Crystal; Symmetry; Case; Method; Remark; Result
HfCl4 molecule adsorbed on an amorphous Si2N2O surface bearing 1.7 NH2, 3.4 OH and 3.4 NH per square nanometer; -; molecularly adsorbed at 0.85 per nm²; RPBE-D3//r²SCAN+rVV10; "not checked against measurements; one small patch, and a learned potential made the glass; the surface is metastable, as it has a lower form"; E_ads (negative for stable adsorption) -1.48 eV
amorphous In-Zn-O with In:Zn = 1:1; -; "O atom (bonded to 2 In and 2 Zn; 3.29 Å from the defect) at interstitial H (charge +1; as a hydroxyl; nearest metals Zn at 2.3 Å, Zn at 2.5 Å, In at 2.6 Å, Zn at 2.9 Å and In at 2.9 Å)"; LAK on r²SCAN geometries; "such values missed their lab check; a learned potential made the glass"; nuclear quadrupole coupling constant C_Q of ¹⁷O 3.32 MHz
CuAl2; I4/mcm; interstitial I, most stable site, I next to 8 Al and 4 Cu, host Al displaced off the lattice sites, I taken from I2 gas; DFT (r2SCAN); "not checked against measurements; the small cell strains the interstitial, raising its energy"; "E_sol (no ZPE) 4.58 eV; zero-point-corrected energy of solution ΔE_sol 4.60 eV"
Pt2Al3; No. 164; chemical (antisite) disorder, degree of long-range order η = 0.75, 1 for perfect order, 0 for a random alloy; DFT (PBEsol); -; "density of states at the Fermi level 0.24 states/(eV atom); E − E_perfect per atom 0.196 eV per atom"
single titanium atom on the (110) face of copper; -; -; RPBE; "the same calculation in r2SCAN+rVV10 missed its lab check on barriers; the adatom is metastable, as it's lower once it enters or rearranges the surface"; "adatom migration barrier for hopping in the most favourable direction 0.170 eV; E_a for hopping along the second-fastest diffusion direction 1.468 eV; activation barrier for atomic exchange between the adatom and the surface layer 0.086 eV"
SrPt3Al2; P6/mmm; (10-11) top surface, current in that plane and perpendicular to [-12-10], single crystal with fully diffuse surfaces; PBEsol + a Boltzmann size-effect model; "not checked against measurements; its bulk resistivity comes from a calculation that missed its lab check; the lattice has imaginary phonons at 295 K in one or more functionals"; "film resistivity ρ at t = 5 nm, T = 295 K 57.7 uOhm cm; film resistivity ρ at t = 10 nm, T = 295 K 38.4 uOhm cm; film resistivity ρ at t = 20 nm, T = 295 K 27.9 uOhm cm"
wurtzite AlN co-doped with Zn (8.33% of cation sites) and Hf (8.33% of cation sites); -; (0001) monodomain film, in-plane biaxial strain +2%, a single quasi-random Al40Zn4Hf4N48 configuration; DFT (PBEsol); not checked against measurements; "C11 312 GPa; C12 117 GPa; C13 113 GPa; C33 243 GPa; C44 106 GPa"
aqueous-phase reaction of SiH3-OH with HF and H3O⁺ that breaks the Si–O bond; -; 3 additional explicit water molecules, 1 M preassociated etchant, associative pathway; ωB97M-V/SMD//B3LYP-D4; this method missed its lab check; "Gibbs free energy of the reactant complex relative to the separated reactants at 25 °C 22.1 kJ mol⁻¹; relative Gibbs free energy of TS1 (Si-F bond forming and 3 H transfers, 25 °C, separated reactants set to zero) 45.6 kJ mol⁻¹; relative Gibbs energy of the intermediate adduct (25 °C, separated reactants taken as zero) 3.1 kJ mol⁻¹; Gibbs free energy of TS2 (Si–O bond cleavage with H transfer) relative to the separated reactants at 25 °C 6.3 kJ mol⁻¹; free energy of the product complex with respect to the isolated reactants at 25 °C -0.4 kJ mol⁻¹"
GaSb-I; -; C_{Sb}, charge state -1, free-carrier scattering neglected, defect concentration 1 × 10²⁰ cm⁻³; HSE06 (partly with r²SCAN force constants) + T-matrix and Boltzmann transport; the same calculation in r2SCAN missed its lab check on dopants that give free carriers; "average mass-only phonon-defect scattering rate at 0.5 THz 0.038 ns⁻¹; average mass-only phonon-defect scattering rate at 1 THz 0.63 ns⁻¹; average mass-only phonon-defect scattering rate at 1.5 THz 5.2 ns⁻¹; average mass-only phonon-defect scattering rate at 2 THz 24 ns⁻¹; average mass-only phonon-defect scattering rate at 3 THz 55 ns⁻¹"
the gas-phase reaction Zr(CF3)(NMe2)3 → Zr(NMe2)3 + CF3; -; -; ωB97M(2)//PBE0-D3(BJ); not checked against measurements; enthalpy of bond dissociation at 298 K 342.7 kJ mol⁻¹
the Σ3 (55-7)/(-1-13)[1-10] asymmetric tilt grain boundary in fcc Rh; -; -; r²SCAN + Landauer transport; this method missed its lab check; "RA product 0.353 fΩ m²; average reflection probability R for electrons incident from the (55-7) grain 43.3 %; average reflection probability R for electrons incident from the (-1-13) grain 46.3 %; G/A (Landauer) 1.269 ×10¹⁵ S/m²"
bixbyite In2O3; Ia-3; N on O's site next to Si on In's site, charge +3, spin 1/2, on the In site with 6 O at a mean 2.19 Å, about C1 symmetry, nucleus: In with 6 O at 2.11 to 2.35 Å, 3.22 Å from the atom with the most spin; PBEsol on HSE06 geometries; the isotropic part lacks core polarization; "isotropic part of the ¹¹⁵In hyperfine interaction 55.7 MHz; axial component of the ¹¹⁵In hyperfine tensor, (A∥ − a_iso)/2 6.30 MHz"